According to ωB97X-D3(BJ), gaseous Pb(OH)2⁻ (doublet, anion of: dihydroxolead) has a Hirshfeld atomic charge of Pb of -0.14 e, a charge on each hydroxyl ligand (Hirshfeld) of -0.43 e, a Hirshfeld N_α − N_β for the Pb atom of 0.91 and a Hirshfeld spin population on each OH ligand of 0.04.
At the ωB97X-D3(BJ) level, gaseous PbCl (name: lead monochloride) shows a Hirshfeld atomic charge of Pb of 0.31 e, a Hirshfeld atomic charge of Cl of -0.31 e, a Hirshfeld N_α − N_β for the Pb atom of 0.94 and a Hirshfeld N_α − N_β for the Cl atom of 0.06.
At the ωB97X-D3(BJ) level, gaseous PbI3⁺ (singlet, rearranged, cation of: lead triiodide) shows a Hirshfeld atomic charge of Pb of 0.55 e, a Hirshfeld q_min(I) of -0.06 e and a most positive iodine Hirshfeld atomic charge of 0.26 e.